Computed values

Q: What does DFT (PBE) give for perovskite KZnF3 (under uniaxial strain of +1% in the [001] direction)?
A: The conduction-band effective mass is 0.45 m_0.

Task: estimate the DFT-LDA result for Sn2AsI (R-3m) (at 1.5 GPa).
Answer: volumetric strain -2.943 %